{"formula": "the aqueous cleavage of the Si-N bond of Si(NH2)2(OH)-N(SiH3)2 (a cluster model of silicon nitride) by HF2⁻ with NH4⁺", "case": "3 further explicit waters, etchant at 1 mol/L, its parts already together, associative path", "xc": "r2SCAN-D4/SMD//B3LYP-D4", "remark": "this method missed its lab check", "Gibbs energy of the reactant complex relative to the separated reactants (25 °C) [kJ/mol]": -3.9, "Gibbs energy of the first transition state relative to the separated reactants (Si-F forms, 25 °C) [kJ/mol]": 24.4, "Gibbs energy of the first intermediate relative to the separated reactants (adduct, 25 °C) [kJ/mol]": -31.1, "Gibbs energy of the second transition state relative to the separated reactants (2 H transfers, 25 °C) [kJ/mol]": 0.7, "Gibbs energy of the second intermediate relative to the separated reactants (adduct, 25 °C) [kJ/mol]": -30.8, "Gibbs energy of the third transition state relative to the separated reactants (Si-F forms, 25 °C) [kJ/mol]": 13.7}
{"formula": "Si(SiH3)(OH)2-H + H2O2 + F⁻ reaction in water oxidizing the Si-H bond (silicon cluster model)", "case": "multi-step oxidation pathway, 3 extra explicit waters, 1 mol L⁻¹ pre-associated etchant", "xc": "ωB97M-V/SMD//B3LYP-D4", "remark": "this method missed its lab check", "Gibbs energy of the reactant complex relative to the separated reactants (25 °C) [kJ/mol]": 5.1, "Gibbs energy of the first transition state relative to the separated reactants (Si-O forms and 2 H transfers, 25 °C) [kJ/mol]": 87.0, "Gibbs energy of the intermediate relative to the separated reactants (adduct, 25 °C) [kJ/mol]": 37.6, "Gibbs energy of the product complex relative to the separated reactants (25 °C) [kJ/mol]": -437.6}